DFT results

yavapaiite-type SrGe(PO4)2 (11-2) surface (C2/m, #12), terminated by O over O and 2 O, from the bulk band edges | HSE06 | ionization potential: 9.08 eV
chalcopyrite GaAlAs2 (I-42d), O on As's site | r2SCAN with HSE06 band edges | (1+/1-) defect level above the top of the valence band: 1.10 eV | (1+/1-) defect level below the bottom of the conduction band: 0.97 eV | (1-/2-) defect level above the top of the valence band: 1.98 eV | (1-/2-) defect level below the bottom of the conduction band: 0.10 eV
CsSbH2Cl8 (P-1, #2), strontium atom occupying a cesium lattice site (Sr(Cs)), atomic chemical potentials pinned by the products of host decomposition | r2SCAN+rVV10 with HSE06 band edges | defect formation energy at the valence band maximum (q = +1): -1.29 eV | defect formation energy at the valence band maximum (q = -1): 3.72 eV
Zr6O11 (011) surface (Pmm2, #25), terminated by O over 2 Zr, from the bulk band edges | r2SCAN | ionization potential: 3.52 eV
Ba3Sc(CO3)F7 (Cmcm, #63), sulfur atom occupying a fluorine lattice site (S(F)), Wyckoff position 16h (0.12, 0.24, 0.5) | HSE06 (remark: further charges may be stable) | (3+/2+) defect level above the top of the valence band: 1.39 eV | (3+/2+) defect level below the bottom of the conduction band: 5.75 eV | (2+/1+) defect level above the top of the valence band: 1.55 eV | (2+/1+) defect level below the bottom of the conduction band: 5.60 eV | (1+/0) defect level above the top of the valence band: 2.19 eV | (1+/0) defect level below the bottom of the conduction band: 4.96 eV
In0.625Mn0.375N (P63mc, #186), random mixed crystal | r2SCAN | volume per atom: 14.0 A^3/atom
Mg2Al2Se5 (P-3m1, #164), aluminum-site vacancy (V(Al)), in the growth regime where the defect forms most readily | r2SCAN+rVV10 with HSE06 band edges | formation energy for E_F in the middle of the band gap: 1.07 eV
Sr2Cr3As2O2 (I4/mmm), (118) surface, ending in half a plane of Cr over Sr | r2SCAN | outward displacement of the outermost Cr atoms relative to the slab centre: -0.53 Å
Ca2PO3N (100) surface (Pnma, #62), terminated by CaN over a half-occupied layer of O, P and Ca, from the bulk band edges | r2SCAN | ionization potential: 5.28 eV
2H-tungsten telluride (P63/mmc, #194), fluorine atom occupying a tellurium lattice site (F(Te)) | r2SCAN+rVV10 with HSE06 band edges | emission linewidth at 300 K for hole capture by the 0 charge state: 0.32 eV
1T-hafnium disulphide, phosphorus atom occupying a sulfur lattice site (P(S)) | DD-RSH-CAM | no-phonon line energy for electron trapping by the defect in charge state 0: 1.38 eV | relaxation energy E_rel (electron capture, initial charge 0): 0.50 eV | average phonon energy ⟨ħω⟩ for electron trapping at a defect of charge 0: 27 meV | lower bound on the Huang–Rhys factor S for electron capture in charge state 0: 18.8 | classical electron capture barrier for charge state 0: 0.39 eV | emission peak energy for radiative electron capture in charge state 0: 0.88 eV
CsMnHP3O10 (100) surface (C2, #5), terminated by a half-occupied layer of O over P, O, a half-occupied layer of O and O | r2SCAN+U | outward displacement of the outermost O atoms relative to the slab centre: 0.02 Å
LaNb7O12 (P21/c), La vacancy, in the growth that favours it most | r2SCAN with HSE06 band edges (remark: further charges may be stable) | defect formation energy at the valence band maximum (q = -3): 3.25 eV
tetragonal spinel Cu2GeO4 (110) surface, terminated by a half-occupied layer of Cu2O4 over Ge, Cu2O4, Ge, Cu2O4, Ge and Cu2O4, from the bulk band edges | HSE06 | ionization potential: 8.79 eV
Sc2TeS2 (Immm, #71), interstitial hydrogen (H(i)), in the growth regime where the defect forms most readily | r2SCAN+rVV10 with HSE06 band edges | defect formation energy at the valence band maximum (q = +1): 0.45 eV | defect formation energy at the valence band maximum (q = -1): 2.89 eV
Y2CS (01-12) surface (R-3m, #166), terminated by Y over CS, from the bulk band edges | HSE06 (remark: The ionisation energy lies outside the usual range, so it may be wrong) | conduction band minimum below the vacuum level: 1.41 eV
α-aluminium oxide, hafnium-hydrogen pair (Hf(Al)–H(i)) | PBE0 | E_b (isolated defects minus complex) for Hf(Al) (q = +1) + H(i) (q = +1) -> (Hf(Al)-H(i)) (q = +2): -0.27 eV | E_b (isolated defects minus complex) for Hf(Al) (q = +1) + H(i) (q = -1) -> (Hf(Al)-H(i)) (q = 0): 2.15 eV | E_b (isolated defects minus complex) for Hf(Al) (q = 0) + H(i) (q = -1) -> (Hf(Al)-H(i)) (q = -1): 1.38 eV | E_b (isolated defects minus complex) for Hf(Al) (q = -1) + H(i) (q = -1) -> (Hf(Al)-H(i)) (q = -2): 0.87 eV
Ca2AuSb (Fm-3m, #225), selenium atom occupying an antimony lattice site (Se(Sb)) | HSE06 | (1+/0) defect level above the top of the valence band: 0.36 eV | (1+/0) defect level below the bottom of the conduction band: 0.00 eV
LaCuTeS (P21/c, #14), fluorine atom occupying a sulfur lattice site (F(S)) | r2SCAN with HSE06 band edges | (1+/0) defect level above the top of the valence band: 1.05 eV | (1+/0) defect level below the bottom of the conduction band: 0.01 eV
SrSeO3 (strontium selenite) (P21/c, #14), native oxygen interstitial (O(i)) | HSE06 (remark: further charges may be stable) | (0/2-) defect level above the top of the valence band: 3.56 eV | (0/2-) defect level below the bottom of the conduction band: 2.33 eV
anatase (titania), nitrogen-hydrogen pair (N(O)–H(i)) | HSE06 | net spin magnetic moment m_s at defect charge 0: 0 Bohr magnetons
TaFeRu2 (Fm-3m), (110) surface, ending in TaFeRu2 over TaFeRu2 | r2SCAN | sphere-integrated magnetisation of the outermost iron atoms: 3.42 Bohr magnetons | sphere-integrated magnetisation of the outermost ruthenium atoms: 0.57 Bohr magnetons
α-hafnium oxide phosphate (10-1) surface (C2/m, #12), terminated by HfO3 over O, from the bulk band edges | HSE06 | ionization potential: 8.27 eV
coloradoite (mercuric telluride) | r2SCAN+rVV10 | enthalpy of formation: -0.16 eV per atom [lab value: formation enthalpy = -33.9 kJ/mol (298 K)]